When 1T-Sc2CCl2 (space group P-3m1) is calculated with diffusion Monte Carlo on cohesion (with LDA's fixed nodes), the cohesive energy by diffusion Monte Carlo is 5.28 eV per atom.
When NH4Cl (space group P-43m) is calculated with diffusion Monte Carlo on cohesion (with LDA's fixed nodes), the cohesive energy by diffusion Monte Carlo is 3.28 eV per atom. When NH4Cl (solid, Pm-3m) is measured, the cohesive energy is 1779.4 kJ/mol (enthalpy of atomisation at 298.15 K).
We ran diffusion Monte Carlo on cohesion (with LDA's fixed nodes) on CaBePH (space group P3m1) and found that its cohesive energy by diffusion Monte Carlo is 3.59 eV per atom.
When calcium magnesium antimonide (CaMg₂Sb₂) (space group P3̄m1, No. 164) is calculated with diffusion Monte Carlo on cohesion (with LDA's fixed nodes), the cohesive energy by diffusion Monte Carlo is 2.88 eV per atom.
We ran diffusion Monte Carlo on cohesion (with LDA's fixed nodes) on T2-Al₂MgC₂ and found that its cohesive energy by diffusion Monte Carlo is 4.95 eV per atom.
When magnesium beryllium arsenide (MgBe₂As₂) (space group P3̄m1, No. 164) is calculated with diffusion Monte Carlo on cohesion (with LDA's fixed nodes), the cohesive energy by diffusion Monte Carlo is 3.22 eV per atom.
When beryllium aluminum phosphide (Be₉Al₂P₈) (space group P4̄, No. 81) is calculated with diffusion Monte Carlo on cohesion (with LDA's fixed nodes), the cohesive energy by diffusion Monte Carlo is 3.77 eV per atom.
We ran diffusion Monte Carlo on cohesion (with LDA's fixed nodes) on β-tellurium trioxide and found that its cohesive energy by diffusion Monte Carlo is 3.26 eV per atom.
We ran diffusion Monte Carlo on cohesion (with LDA's fixed nodes) on AsSeI (space group P3m1, No. 156) and found that its cohesive energy by diffusion Monte Carlo is 2.30 eV per atom.
When Si2BON3 (space group R32) is calculated with diffusion Monte Carlo on cohesion (with LDA's fixed nodes), the cohesive energy by diffusion Monte Carlo is 6.40 eV per atom.
When CuPN2 (space group I-42d) is calculated with diffusion Monte Carlo on cohesion (with LDA's fixed nodes), the cohesive energy by diffusion Monte Carlo is 4.22 eV per atom.
We ran diffusion Monte Carlo on cohesion (with LDA's fixed nodes) on BaCu2O4 (space group Fmmm) and found that its cohesive energy by diffusion Monte Carlo is 3.88 eV per atom.
When SrBr₂·2H₂O (space group C2/m, No. 12) is calculated with diffusion Monte Carlo on cohesion (with LDA's fixed nodes), the cohesive energy by diffusion Monte Carlo is 3.69 eV per atom.
When barium beryllium nitride (BaBe₂N₂) (space group I4/mcm, No. 140) is calculated with diffusion Monte Carlo on cohesion (with LDA's fixed nodes), the cohesive energy by diffusion Monte Carlo is 4.84 eV per atom.
When BeBaPH (space group P3m1, No. 156) is calculated with diffusion Monte Carlo on cohesion (with LDA's fixed nodes), the cohesive energy by diffusion Monte Carlo is 3.53 eV per atom.
When alpha-Al₄SiC₄ is calculated with diffusion Monte Carlo on cohesion (with LDA's fixed nodes), the cohesive energy by diffusion Monte Carlo is 5.70 eV per atom.
When anti-K2NiF4-type Ba₄Sb₂O is calculated with diffusion Monte Carlo on cohesion (with LDA's fixed nodes), the cohesive energy by diffusion Monte Carlo is 3.95 eV per atom.
We ran diffusion Monte Carlo on cohesion (with LDA's fixed nodes) on lithium silver fluoride (LiAgF₄) (space group C2/m, No. 12) and found that its cohesive energy by diffusion Monte Carlo is 3.01 eV per atom.
We ran diffusion Monte Carlo on cohesion (with LDA's fixed nodes) on barium calcium phosphide (BaCa₂P₂) (space group P3̄m1, No. 164) and found that its cohesive energy by diffusion Monte Carlo is 3.84 eV per atom.
We ran diffusion Monte Carlo on cohesion (with LDA's fixed nodes) on cesium potassium beryllium oxide (CsKBe₂O₃) (space group C2/m, No. 12) and found that its cohesive energy by diffusion Monte Carlo is 4.70 eV per atom.
When rubidium potassium oxide (RbKO) (space group F4̄3m, No. 216) is calculated with diffusion Monte Carlo on cohesion (with LDA's fixed nodes), the cohesive energy by diffusion Monte Carlo is 2.61 eV per atom.
We ran diffusion Monte Carlo on cohesion (with LDA's fixed nodes) on strontium magnesium nitride (SrMg₂N₂) (space group P3̄m1, No. 164) and found that its cohesive energy by diffusion Monte Carlo is 3.76 eV per atom.
When BeSe2O5 (space group C2) is calculated with diffusion Monte Carlo on cohesion (with LDA's fixed nodes), the cohesive energy by diffusion Monte Carlo is 4.01 eV per atom.
When orthorhombic perovskite calcium zirconate is calculated with diffusion Monte Carlo on cohesion (with LDA's fixed nodes), the cohesive energy by diffusion Monte Carlo is 6.88 eV per atom.